Simulation summary

At the optB88-vdW level, Ca2MgSbBi (space group Cmc21) (remark: doubtful: it includes the strain energy of another functional's geometry) shows a formation energy of -0.92 eV atom⁻¹.
At the HISS level, the (10$\bar{1}$0) facet of Al$_{3}$Au$_{2}$Hf$_{3}$Ir (space group P$\bar{6}$2m) (17.3 Å thick) (remark: doubtful: it includes the strain energy of another functional's geometry) shows a surface energy per unit area of 2.09 J m⁻².
At the v2-sregTM level, the (001) facet of Ir$_{2}$SiZr (space group Cmcm) (6.9 Å thick) shows an electronic density of states near the Fermi level (within about 0.2 eV) of 0.739 states/eV per atom.
According to DFT (PBEsol), the (110) surface of CrIrGa2 (space group Fm-3m) (6.4 Å film) has an E$_{vac}$ − E$_{F}$ of 4.83 eV.